Relaxed structures from a DFT study of Pt on In's site in InP (F-43m)

They can include metastable forms and reference structures, such as a clean host or a free molecule. Learned potentials proposed many of the starting structures, and made any amorphous part.

A periodic cell (In127P128Pt, charge +1), relaxed in r2SCAN:
256
Lattice="-11.8135 11.8135 11.8135 11.8135 -11.8135 11.8135 11.8135 11.8135 -11.8135" pbc="T T T"
In 11.813 8.973 -8.974
P 13.277 7.461 -7.461
P 10.33 10.361 -7.423
In 11.812 5.958 -5.957
In 5.904 5.904 -5.905
In 8.859 8.871 -5.93
In 8.863 14.755 -5.927
P 13.28 4.467 -4.466
P 7.396 4.437 -4.438
P 19.186 4.426 -4.427
P 4.423 7.371 -4.423
P 10.339 7.404 -4.45
P 7.381 10.337 -4.441
P 10.336 13.284 -4.443
In 5.934 2.956 -2.955
In 11.814 2.977 -2.977
In 17.672 2.972 -2.972
In 8.869 5.92 -2.965
In 14.751 5.925 -2.967
In 5.906 8.857 -2.957
In 11.811 8.874 -2.961
In 2.955 11.813 -2.95
In 8.856 11.815 -2.96
In 5.907 14.771 -2.958
In 2.951 5.889 -2.943
In 2.953 17.744 -2.943
P 7.418 1.484 -1.484
P 13.276 1.488 -1.488
P 19.123 1.483 -1.484
P 4.442 4.416 -1.479
P 10.346 4.446 -1.486
P 16.216 4.444 -1.48
P 1.477 7.371 -1.471
P 7.386 7.384 -1.481
P 13.285 7.398 -1.481
P 4.432 10.334 -1.478
P 10.333 10.342 -1.48
P 1.48 13.294 -1.473
P 7.38 13.292 -1.48
P 4.431 16.255 -1.477
P 1.482 19.237 -1.453
P 1.468 1.294 -1.29
In 5.964 0.001 0
In 11.813 0.001 -0.001
In 17.661 0 0
In 3.003 2.919 0.014
In 20.629 2.913 -0.018
In 8.884 2.964 -0.001
In 14.742 2.964 -0.001
In 0 5.888 0
In 5.916 5.904 0.004
In 11.813 5.923 0
In 17.713 5.901 -0.005
In 2.957 8.854 -0.002
In 8.858 8.865 0
In 0 11.814 -0.001
In 5.906 11.814 -0.001
In 2.956 14.774 0
In 8.857 14.764 -0.001
In -0.002 17.74 0
P 1.457 -1.285 1.286
P 22.167 1.285 1.289
P 7.418 -1.482 1.482
P 13.276 -1.486 1.487
P 19.122 -1.484 1.483
P 4.503 1.485 1.482
P 10.35 1.488 1.487
P 16.208 1.484 1.482
P 1.484 4.391 1.451
P 7.411 4.444 1.479
P 13.28 4.446 1.485
P 19.189 4.41 1.476
P 4.431 7.374 1.477
P 10.341 7.399 1.48
P 16.242 7.381 1.48
P 1.48 10.334 1.472
P 7.38 10.337 1.479
P 4.432 13.294 1.477
P 10.332 13.287 1.479
P 1.476 16.258 1.469
In -0.001 2.841 2.84
In 2.999 0.019 2.912
In 20.626 -0.018 2.914
In 2.954 5.884 2.941
In 0.001 8.853 2.939
In 2.954 11.815 2.949
In -0.002 14.775 2.939
In 2.949 17.741 2.941
In 5.932 -2.953 2.953
In 11.814 -2.975 2.975
In 17.671 -2.971 2.971
In 8.884 0.001 2.963
In 14.742 0.001 2.963
In 5.955 2.972 2.971
In 11.812 2.977 2.976
In 17.694 2.954 2.953
In 8.875 5.925 2.966
In 14.757 5.92 2.963
In 5.907 8.858 2.957
In 11.815 8.874 2.96
In 8.856 11.813 2.959
In 5.906 14.772 2.956
P 7.395 -4.435 4.435
P 19.186 -4.425 4.425
P 4.438 -1.475 4.41
P 10.346 -1.485 4.445
P 16.215 -1.479 4.443
P 1.483 1.453 4.39
P 7.41 1.48 4.443
P 13.28 1.486 4.445
P 19.188 1.477 4.411
P -1.464 4.354 4.353
P 4.44 4.427 4.426
P 16.231 4.437 4.435
P 1.474 7.365 4.41
P 7.39 7.393 4.443
P 13.287 7.404 4.449
P -1.472 10.333 4.415
P 4.427 10.334 4.431
P 10.336 10.345 4.442
P -4.428 13.294 4.43
P 1.471 13.295 4.415
P 7.382 13.291 4.44
P -1.475 16.264 4.41
P 4.422 16.259 4.421
P 13.28 -4.465 4.465
P 10.346 4.466 4.465
In 5.904 -5.903 5.903
In 8.869 -2.963 5.918
In 14.751 -2.965 5.923
In 2.949 -2.94 5.887
In -0.001 0.001 5.887
In 5.914 0.005 5.901
In 11.813 0.001 5.922
In 17.711 -0.004 5.901
In 2.954 2.943 5.884
In 8.875 2.967 5.924
In 14.757 2.965 5.918
In -5.905 5.904 5.903
In 0.001 5.857 5.856
In 5.909 5.911 5.909
In -2.939 8.848 5.888
In 2.943 8.85 5.894
In 8.863 8.873 5.925
In -5.898 11.809 5.911
In -0.001 11.814 5.89
In 5.898 11.819 5.911
In -2.944 14.778 5.893
In 2.938 14.781 5.889
In 8.86 14.756 5.929
In 11.812 -5.956 5.956
In 11.814 5.958 5.956
P -1.467 7.348 7.347
P 4.422 -4.42 7.369
P 10.339 -4.449 7.403
P 1.476 -1.469 7.37
P 7.384 -1.48 7.381
P 13.285 -1.48 7.397
P 4.431 1.477 7.373
P 10.341 1.481 7.397
P 16.241 1.481 7.381
P -4.423 4.422 7.369
P 1.474 4.411 7.364
P 7.39 4.444 7.391
P 13.287 4.45 7.403
P -7.374 7.388 7.387
P 4.417 7.378 7.376
P -4.403 10.334 7.369
P 1.466 10.329 7.367
P 7.373 10.337 7.401
P -7.373 13.292 7.4
P -1.467 13.299 7.367
P 4.402 13.294 7.37
P 10.331 13.266 7.423
P 13.279 -7.458 7.458
P 10.348 7.461 7.459
In -2.939 5.89 8.847
In 2.944 5.895 8.849
In -5.859 8.843 8.842
In -0.002 8.838 8.837
In -2.93 11.814 8.849
In 2.929 11.814 8.849
In 8.859 -5.93 8.87
In 5.906 -2.956 8.856
In 11.812 -2.96 8.873
In 2.957 -0.001 8.854
In 8.858 0.001 8.863
In 0.001 2.941 8.852
In 5.907 2.958 8.856
In 11.814 2.962 8.873
In 8.862 5.926 8.871
In 5.879 8.86 8.859
In -8.812 11.798 8.896
In 8.813 11.83 8.898
In 11.816 -8.971 8.971
In 11.811 8.974 8.973
P 7.382 -4.441 10.336
P 4.432 -1.477 10.333
P 10.333 -1.479 10.34
P 1.48 1.473 10.333
P 7.38 1.48 10.335
P -1.473 4.416 10.332
P 4.427 4.431 10.332
P 10.336 4.444 10.343
P -4.403 7.371 10.333
P 1.466 7.369 10.328
P 7.371 7.4 10.335
P -7.311 10.332 10.33
P -1.464 10.327 10.325
P 4.394 10.331 10.33
P 10.331 -7.423 10.36
P 10.347 10.521 10.528
In 8.856 -2.959 11.814
In 2.955 -2.95 11.812
In 0 0.001 11.813
In 5.906 0 11.813
In 2.954 2.95 11.814
In 8.856 2.96 11.812
In -5.9 5.914 11.809
In -0.001 5.892 11.813
In 5.896 5.911 11.818
In -8.816 8.901 11.795
In -2.93 8.851 11.813
In 2.929 8.851 11.813
In 8.809 8.896 11.828
P 10.336 -4.443 13.282
P 1.48 -1.472 13.292
P 7.38 -1.48 13.29
P 4.433 1.478 13.293
P 10.333 1.48 13.285
P -4.429 4.433 13.293
P 1.471 4.416 13.294
P 7.381 4.441 13.29
P -7.376 7.405 13.29
P -1.467 7.369 13.298
P 4.401 7.371 13.292
P 10.329 7.424 13.265
In 8.863 -5.926 14.754
In 5.907 -2.957 14.769
In 2.957 0.002 14.772
In 8.858 0 14.762
In -0.002 2.941 14.774
In 5.906 2.957 14.77
In -2.945 5.895 14.777
In 2.937 5.89 14.779
In 8.859 5.93 14.755
P 7.39 -4.444 16.234
P 4.431 -1.477 16.253
P 1.476 1.47 16.256
P -1.475 4.411 16.262
P 4.423 4.422 16.256
In 2.953 -2.941 17.743
In 0 0.001 17.738
In 2.95 2.943 17.738
P 1.482 -1.452 19.237
Pt 0 0.003 23.618

A periodic cell (In127P128Pt, charge +1), relaxed in HSE06:
256
Lattice="-11.8044 11.8044 11.8044 11.8044 -11.8044 11.8044 11.8044 11.8044 -11.8044" pbc="T T T"
In 11.8 8.969 -8.969
P 13.267 7.46 -7.459
P 10.322 10.352 -7.416
In 11.803 5.955 -5.954
In 5.898 5.898 -5.897
In 8.851 8.862 -5.924
In 8.856 14.741 -5.923
P 13.269 4.465 -4.464
P 7.389 4.432 -4.432
P 19.169 4.423 -4.423
P 4.419 7.362 -4.416
P 10.331 7.398 -4.446
P 7.375 10.328 -4.437
P 10.328 13.272 -4.44
P 7.385 16.22 -4.442
In 5.931 2.951 -2.95
In 11.805 2.975 -2.975
In 17.652 2.971 -2.971
In 8.862 5.914 -2.961
In 14.739 5.922 -2.965
In 5.901 8.849 -2.954
In 11.802 8.867 -2.958
In 8.848 11.805 -2.957
In 5.902 14.759 -2.955
In 2.948 5.882 -2.937
In 2.952 11.804 -2.946
In 2.952 17.729 -2.941
P 7.416 1.482 -1.482
P 13.264 1.487 -1.487
P 19.098 1.483 -1.483
P 4.438 4.408 -1.475
P 10.339 4.443 -1.484
P 16.2 4.442 -1.479
P 1.475 7.364 -1.468
P 7.38 7.377 -1.479
P 13.274 7.394 -1.48
P 4.429 10.325 -1.475
P 10.324 10.334 -1.478
P 1.479 13.283 -1.47
P 7.374 13.28 -1.478
P 4.428 16.242 -1.475
P 1.48 19.221 -1.451
P 1.483 1.285 -1.28
In 5.967 0 0.001
In 11.804 0 0
In 17.641 -0.001 0.001
In 3.009 2.919 0.028
In 20.604 2.914 -0.029
In 8.879 2.963 0.001
In 14.728 2.963 0
In 0 5.884 0.001
In 5.912 5.898 0.006
In 11.804 5.919 0.001
In 17.697 5.896 -0.005
In 2.955 8.847 0
In 8.851 8.858 0.001
In -0.001 11.804 0
In 5.902 11.804 0.001
In 2.955 14.762 0.001
In 8.85 14.752 0
In -0.001 17.725 0.001
P 1.472 -1.277 1.281
P 22.133 1.277 1.283
P 7.416 -1.482 1.483
P 13.264 -1.487 1.488
P 19.097 -1.485 1.485
P 4.51 1.484 1.484
P 10.343 1.487 1.488
P 16.191 1.482 1.483
P 1.482 4.387 1.452
P 7.408 4.442 1.48
P 13.269 4.443 1.485
P 19.173 4.404 1.475
P 4.428 7.367 1.477
P 10.334 7.394 1.481
P 16.229 7.375 1.48
P 1.479 10.326 1.471
P 7.374 10.328 1.48
P 4.429 13.283 1.477
P 10.324 13.275 1.479
P 1.475 16.244 1.469
In 0.002 2.835 2.835
In 3.005 0.03 2.915
In 20.601 -0.03 2.917
In 2.952 5.88 2.942
In 0.001 8.845 2.937
In 2.952 11.805 2.947
In -0.003 14.763 2.937
In 2.947 17.728 2.937
In 11.805 -2.975 2.976
In 17.651 -2.972 2.973
In 5.929 -2.95 2.95
In 8.879 0.001 2.963
In 14.728 -0.001 2.963
In 17.678 2.95 2.951
In 5.956 2.972 2.973
In 11.802 2.975 2.976
In 8.869 5.922 2.966
In 14.746 5.914 2.963
In 5.902 8.85 2.956
In 11.806 8.867 2.96
In 8.848 11.804 2.958
In 5.901 14.76 2.955
P -1.464 4.345 4.345
P 7.388 -4.432 4.432
P 19.169 -4.424 4.424
P 4.435 -1.474 4.405
P 10.339 -1.485 4.444
P 16.199 -1.479 4.443
P 1.481 1.452 4.388
P 7.408 1.479 4.442
P 13.268 1.485 4.444
P 19.171 1.474 4.406
P 4.438 4.423 4.424
P 16.219 4.432 4.432
P 1.472 7.358 4.407
P 7.385 7.388 4.443
P 13.277 7.398 4.447
P -1.471 10.324 4.411
P 4.424 10.325 4.429
P 10.328 10.336 4.441
P -4.425 13.284 4.428
P 1.47 13.284 4.411
P 7.375 13.28 4.438
P 4.418 16.247 4.416
P -1.474 16.251 4.407
P 13.269 -4.465 4.465
P 10.339 4.464 4.465
In 0 5.849 5.85
In 5.898 -5.898 5.898
In 8.862 -2.962 5.915
In 14.738 -2.965 5.923
In 2.947 -2.937 5.881
In -0.001 0 5.884
In 5.911 0.005 5.897
In 11.804 0 5.92
In 17.696 -0.005 5.898
In 2.952 2.942 5.88
In 8.869 2.965 5.923
In 14.746 2.962 5.915
In -5.899 5.898 5.898
In 5.905 5.907 5.907
In -2.935 8.839 5.883
In 2.941 8.842 5.89
In 8.856 8.867 5.923
In -5.893 11.799 5.907
In -0.001 11.804 5.886
In 5.892 11.809 5.908
In 8.851 14.745 5.926
In -2.942 14.766 5.89
In 2.934 14.77 5.883
In 11.803 -5.955 5.955
In 11.805 5.954 5.955
P -1.466 7.34 7.34
P 4.418 -4.416 7.362
P 10.33 -4.446 7.398
P 1.475 -1.468 7.365
P 7.379 -1.479 7.376
P 13.274 -1.48 7.395
P 4.428 1.476 7.367
P 10.333 1.48 7.394
P 16.228 1.479 7.377
P 1.472 4.407 7.359
P 7.385 4.442 7.388
P 13.277 4.446 7.398
P -7.366 7.381 7.382
P 4.414 7.372 7.373
P -4.397 10.325 7.363
P 1.464 10.32 7.361
P 7.367 10.329 7.399
P -7.367 13.279 7.398
P -1.465 13.289 7.361
P 4.396 13.283 7.363
P 10.323 13.256 7.419
P 13.268 -7.459 7.459
P 10.34 7.459 7.459
In 5.901 -2.954 8.849
In 2.955 -0.001 8.848
In 0.001 2.937 8.846
In -2.936 5.882 8.839
In 2.941 5.89 8.843
In -5.849 8.833 8.833
In -0.002 8.829 8.829
In -2.925 11.803 8.842
In 2.924 11.805 8.842
In 8.851 -5.925 8.864
In 11.801 -2.959 8.868
In 8.851 0 8.858
In 5.902 2.955 8.851
In 11.806 2.959 8.868
In 8.855 5.922 8.868
In 5.873 8.854 8.855
In -8.797 11.777 8.887
In 8.797 11.832 8.889
In 11.803 -8.969 8.969
In 11.805 8.969 8.97
P 7.375 -4.438 10.329
P 4.429 -1.476 10.326
P 10.324 -1.479 10.334
P 1.479 1.47 10.326
P 7.374 1.479 10.329
P -1.471 4.411 10.325
P 4.423 4.427 10.325
P 10.328 4.44 10.337
P -4.397 7.363 10.326
P 1.464 7.361 10.32
P 7.365 7.397 10.33
P -7.295 10.321 10.321
P -1.461 10.317 10.318
P 4.387 10.322 10.323
P 10.323 -7.418 10.353
P 10.323 10.519 10.526
In 8.848 -2.957 11.806
In 2.953 -2.947 11.804
In -0.001 0 11.805
In 5.901 0 11.805
In 2.952 2.946 11.805
In 8.848 2.957 11.804
In -5.894 5.909 11.8
In -0.001 5.885 11.805
In 5.891 5.906 11.81
In -2.925 8.841 11.804
In 2.924 8.841 11.806
In -8.801 8.89 11.775
In 8.794 8.885 11.833
P 10.328 -4.44 13.273
P 1.479 -1.471 13.283
P 7.374 -1.479 13.281
P 4.429 1.476 13.284
P 10.324 1.478 13.275
P -4.426 4.429 13.284
P 1.47 4.41 13.285
P 7.375 4.437 13.281
P -7.37 7.401 13.279
P -1.465 7.361 13.29
P 4.395 7.362 13.284
P 10.321 7.417 13.257
In 8.856 -5.923 14.742
In 8.851 5.924 14.747
In 5.902 -2.956 14.759
In 2.955 0 14.762
In 8.851 -0.001 14.752
In -0.003 2.937 14.764
In 5.901 2.954 14.76
In -2.943 5.89 14.767
In 2.934 5.882 14.77
P 7.385 -4.443 16.221
P 4.428 -1.476 16.243
P 1.475 1.468 16.245
P 4.419 4.416 16.247
P -1.474 4.406 16.251
In 2.952 -2.941 17.73
In 0 0 17.726
In 2.948 2.937 17.727
P 1.481 -1.452 19.223
Pt -0.001 0.002 23.601

A periodic cell (In127P128Pt, charge +1, net moment 2 μB), relaxed in HSE06:
256
Lattice="-11.8044 11.8044 11.8044 11.8044 -11.8044 11.8044 11.8044 11.8044 -11.8044" pbc="T T T"
P 10.413 13.082 -10.414
In 11.792 8.93 -8.883
In 8.834 11.774 -8.834
P 7.373 7.382 -7.374
P 13.273 7.429 -7.412
P 10.322 10.336 -7.355
P 7.377 13.28 -7.377
In 5.898 5.898 -5.899
In 11.802 5.931 -5.923
In 8.842 8.847 -5.886
In 5.896 11.799 -5.896
In 8.854 14.749 -5.897
P 7.376 4.425 -4.426
P 13.276 4.446 -4.444
P 4.418 7.362 -4.418
P 10.328 7.38 -4.421
P 7.369 10.327 -4.417
P 4.424 13.284 -4.424
P 10.325 13.28 -4.413
In 14.752 5.906 -2.953
In 2.943 5.881 -2.943
In 8.851 5.899 -2.948
In 5.892 8.844 -2.944
In 11.803 8.855 -2.941
In 2.948 11.804 -2.948
In 8.844 11.805 -2.941
In 5.895 14.763 -2.948
In 2.946 17.731 -2.946
P 4.392 4.376 -1.469
P 10.332 4.427 -1.477
P 16.225 4.425 -1.475
P 1.472 7.363 -1.472
P 7.36 7.358 -1.472
P 13.281 7.378 -1.472
P 4.419 10.325 -1.473
P 10.32 10.326 -1.47
P 1.474 13.284 -1.474
P 7.367 13.285 -1.472
P 4.417 16.248 -1.474
P 1.466 19.224 -1.466
Pt 0 0 0
In 5.926 0 0
In 11.804 0 0
In 17.682 0 0
In 2.921 2.875 0.012
In 8.862 2.95 0.001
In 14.745 2.95 -0.001
In 20.687 2.875 -0.012
In 0 5.883 0
In 5.881 5.873 0.002
In 11.804 5.902 0
In 17.727 5.873 -0.002
In 2.945 8.845 0.001
In 8.84 8.844 -0.001
In 0 11.804 0
In 5.893 11.804 0
In 2.945 14.764 0
In 8.84 14.765 0.001
In 0 17.726 0
P 1.39 -1.278 1.391
P 7.39 -1.475 1.479
P 13.273 -1.478 1.484
P 19.159 -1.468 1.482
P 4.449 1.468 1.482
P 10.334 1.479 1.484
P 16.217 1.475 1.479
P 1.466 4.384 1.466
P 7.383 4.425 1.476
P 13.276 4.427 1.478
P 19.216 4.376 1.469
P -1.473 7.363 1.472
P 4.417 7.361 1.474
P 10.326 7.378 1.472
P 16.248 7.358 1.472
P 1.474 10.325 1.475
P 7.367 10.324 1.472
P -1.475 13.284 1.475
P 4.419 13.284 1.473
P 10.32 13.283 1.47
P 1.472 16.246 1.472
P -1.467 19.224 1.466
In 0.012 2.875 2.922
In -2.944 5.881 2.943
In 2.946 5.878 2.946
In 14.757 5.899 2.948
In 0 8.845 2.946
In 5.895 8.846 2.948
In 11.805 8.855 2.941
In -2.949 11.804 2.949
In 2.948 11.805 2.949
In 8.844 11.804 2.941
In -0.001 14.764 2.946
In 5.892 14.765 2.944
In -2.947 17.731 2.946
In 2.943 17.728 2.943
In 11.804 -2.961 2.964
In 17.69 -2.957 2.962
In 5.907 -2.944 2.95
In 2.97 0.03 2.97
In 8.863 0 2.959
In 14.745 0 2.959
In 17.701 2.944 2.95
In 5.918 2.957 2.961
In 11.803 2.961 2.964
In 8.856 5.906 2.953
P 7.376 -4.425 4.426
P 13.276 -4.446 4.444
P 4.427 -1.476 4.427
P 10.332 -1.48 4.437
P 16.221 -1.478 4.435
P 1.481 1.468 4.449
P 7.387 1.478 4.435
P 13.276 1.481 4.437
P -1.47 4.376 4.393
P 4.43 4.423 4.431
P 10.332 4.446 4.444
P 16.231 4.425 4.426
P -4.419 7.362 4.418
P 1.474 7.361 4.417
P 7.378 7.38 4.428
P 13.279 7.38 4.421
P -1.474 10.325 4.42
P 4.424 10.325 4.424
P 10.325 10.329 4.414
P -4.424 13.284 4.424
P 1.473 13.284 4.42
P 7.369 13.282 4.417
P -1.475 16.248 4.417
P 4.418 16.247 4.418
In 5.898 -5.898 5.899
In 8.856 -2.959 5.909
In 14.748 -2.96 5.912
In 2.95 -2.944 5.907
In 0 0 5.927
In 5.907 0.006 5.908
In 11.804 0 5.911
In 2.961 2.957 5.919
In 8.859 2.961 5.912
In 14.752 2.959 5.909
In -5.899 5.898 5.899
In 0.002 5.873 5.881
In 5.905 5.906 5.906
In 11.806 5.931 5.923
In -2.945 8.844 5.892
In 2.947 8.846 5.896
In 8.854 8.86 5.897
In -5.897 11.799 5.896
In 0 11.804 5.893
In 5.896 11.81 5.897
In -2.948 14.763 5.896
In 2.944 14.765 5.892
In 8.842 14.762 5.886
P 4.426 -4.425 7.377
P 10.33 -4.443 7.387
P 1.479 -1.475 7.391
P 7.38 -1.48 7.38
P 13.277 -1.48 7.385
P 4.435 1.478 7.388
P 10.331 1.48 7.385
P -4.427 4.425 7.377
P 1.475 4.425 7.384
P 7.386 4.442 7.386
P 13.278 4.443 7.387
P -7.374 7.382 7.374
P -1.473 7.358 7.36
P 4.427 7.38 7.378
P 10.335 7.429 7.412
P -4.417 10.327 7.369
P 1.471 10.324 7.367
P 7.377 10.329 7.377
P -7.378 13.28 7.377
P -1.472 13.285 7.367
P 4.416 13.282 7.369
P 10.322 13.273 7.355
P 7.373 16.227 7.374
In -5.886 8.847 8.843
In -0.001 8.844 8.84
In -8.834 11.775 8.834
In -2.941 11.805 8.845
In 2.94 11.804 8.845
In 8.834 11.835 8.834
In 0 14.765 8.84
In 5.885 14.762 8.843
In 8.858 -5.926 8.858
In 5.908 -2.959 8.857
In 11.803 -2.959 8.859
In 2.959 0 8.864
In 8.855 0.001 8.856
In 0.001 2.95 8.863
In 5.912 2.961 8.86
In 11.804 2.959 8.858
In -2.949 5.899 8.851
In 2.953 5.906 8.856
In 8.86 5.923 8.861
In 5.897 8.86 8.854
In 11.816 8.93 8.883
In -5.897 14.749 8.854
P 10.338 -7.42 10.338
P 7.387 -4.443 10.33
P 4.436 -1.48 10.333
P 10.329 -1.479 10.33
P 1.483 1.479 10.335
P 7.384 1.48 10.331
P -1.478 4.427 10.332
P 4.444 4.446 10.332
P 10.332 4.442 10.332
P -4.421 7.38 10.329
P 1.472 7.378 10.327
P 7.411 7.429 10.335
P -7.355 10.336 10.323
P -1.47 10.326 10.321
P 4.413 10.329 10.325
P -4.414 13.28 10.325
P 1.469 13.283 10.321
P 7.354 13.273 10.323
P 10.413 10.527 10.414
P -10.414 13.082 10.414
In 2.964 -2.961 11.805
In 8.858 -2.959 11.804
In 0 0 11.804
In 5.911 0 11.804
In 2.964 2.961 11.804
In 8.858 2.959 11.805
In -5.924 5.931 11.802
In 0 5.902 11.804
In 5.923 5.931 11.807
In -8.883 8.93 11.792
In -2.942 8.855 11.803
In 2.941 8.855 11.806
In 8.882 8.93 11.817
P 1.483 -1.478 13.274
P 7.384 -1.48 13.277
P 4.436 1.481 13.276
P -4.445 4.446 13.277
P 1.477 4.427 13.277
P 7.387 4.443 13.279
P -7.412 7.429 13.274
P -1.473 7.378 13.282
P 4.42 7.38 13.28
In 5.912 -2.96 14.749
In 2.959 0 14.745
In -0.002 2.95 14.746
In 5.908 2.959 14.752
In -2.954 5.906 14.753
In 2.948 5.899 14.758
P 4.435 -1.478 16.221
P 1.479 1.475 16.218
P -1.476 4.425 16.225
P 4.426 4.425 16.232
In 2.961 -2.957 17.69
In 0 0 17.682
In 2.95 2.944 17.701
In -0.003 5.873 17.728
P 1.481 -1.468 19.159
P 1.469 4.376 19.216
In -0.012 2.875 20.687
